First-principles data

Al3P2As (P3m1, No. 156), +0.75% [1-100] uniaxial strain by GFN1-xTB (tight binding) → volume per atom 21.5 Å3/atom
BiIn2Sb (P-4m2, No. 115) by LDA → energy of mixing ΔE_mix (reference states: InSb and InBi, both in space group F-43m) 5.152 meV per atom, highest zone-center phonon frequency of the computed cell 173.0 1/cm
LaTlSTe (R3m, No. 160) by PBEsol → C13 24.55 GPa, C33 43.19 GPa, C44 21.45 GPa, VRH Poisson's ratio 0.280, isotropic aggregate VP 2.982 km s⁻¹, shear sound speed (polycrystalline) 1.647 km s⁻¹
antiperovskite Y3SnC by PBEsol → room-temperature resistivity 28.1 μΩ-cm
PbSnMo (Ima2, No. 46) by r2SCAN → DOS near EF (about ±0.4 eV) 0.492 states/eV per atom, highest zone-center phonon frequency of the computed cell 202.5 1/cm, energy of mixing ΔE_mix (reference states: MoSn2 and MoPb2, both in space group I4/mcm) 14.90 meV per atom
Sr2IrGaN (P4/mmm) by r2SCAN → ρλ product along [001] 8.727 10⁻¹⁶ Ω m²
Ta2MnRu (Fm-3m) by r2SCAN → formation energy per atom -0.23 eV atom⁻¹
SrSnN2 (I-42d) by DD-r2SCANH+SOC → computed VBM–CBM gap 2.64 eV
Sn2TaSe4Te2 (P3m1) by LDA (remark: doubtful: it includes the strain energy of another functional's geometry) → formation energy per atom -0.32 eV atom⁻¹
Pb2Cr (P6_422, No. 181) by LDA → spin polarization near EF -0.29 %, maximum site-projected spin moment 4.240 μ_B
ScCoPdIn (F-43m) by r2SCAN → computed VBM–CBM gap 0.00 eV
NbRuIrMo (Pmmm) by HSE06 → volume per atom 15.0 Å3/atom